First-principles data

| Compound | Symmetry | Theory | Result |
|---|---|---|---|
| KO<sub>4</sub>PtSb | Pnma | r²SCAN | volumetric mass density 5.97 g/cc; energy relative to competing phases 75 meV per atom; cohesion energy 4.26 eV/atom |
| VCr2AlC2 | P63/mmc | r²SCAN | volumetric mass density 5.27 g/cc; energy relative to competing phases -23 meV per atom; cohesion energy 5.38 eV/atom; electronic DOS g(E<sub>F</sub>) 0.48 per eV per atom |
| Pa3Tc3Ga8 | Immm | r²SCAN | volumetric mass density 10.12 g/cc; energy relative to competing phases 33 meV per atom; cohesion energy 4.76 eV/atom; electronic DOS g(E<sub>F</sub>) 0.50 per eV per atom |
| Li8CeO6 | R-3 | r²SCAN | volumetric mass density 3.35 g/cc; energy relative to competing phases 16 meV per atom; cohesion energy 4.56 eV/atom |
| GeSb3Te5I | R3m | r2SCAN+D4 | volumetric mass density 6.05 g/cc |
| ZnBr3Cl | P3112 | r2SCAN+rVV10 | volumetric mass density 3.66 g/cc; cohesion energy 2.15 eV/atom |
| CoTh | Cmcm | r²SCAN | volumetric mass density 11.83 g/cc; energy relative to competing phases -55 meV per atom; cohesion energy 5.50 eV/atom; electronic DOS g(E<sub>F</sub>) 0.65 per eV per atom |
| Ga<sub>2</sub>MgOs | P4<sub>2</sub>/mnm | GGA-PBE | volumetric mass density 7.89 g/cc; energy relative to competing phases 40 meV per atom; cohesion energy 3.94 eV/atom; electronic DOS g(E<sub>F</sub>) 0.66 per eV per atom |